Within r2SCAN+rVV10, a single Ti adatom on Ir(111) under 3% of biaxial compression is found to have a shortest distance to an Ir atom at the transition state of the lowest-barrier hop of 2.29 Å, a z_TS − z_top(clean) for the lowest-barrier hop of 1.90 Å, a q_Bader(TS), lowest-barrier hop of 1.33 e and a magnitude of the Hirshfeld atomic spin population N↑ − N↓ of the adatom at the easiest hop's saddle point of 0.00 Bohr magnetons.